* ordered AlP0.5As0.5 (P3m1, #156), neutral V_As, supercell size: 36 atoms: HSE06 net spin moment of the cell 1 μB, largest spin moment on one atom 0.044 μB
* ordered Sn1.5Ge0.5C (P3m1, #156), N_C (site 2 of 2), 12.5% N substitution: PBE density of states within about 0.4 eV of the Fermi level 0.225 states/eV per atom
* Pb3Se2Te (010) surface (P21/m, #11), 6.6 Å thick: PBE ionization potential 4.41 eV
* InGaAlSb3 (Imm2, #44): PBEsol energy of formation -0.08 eV per atom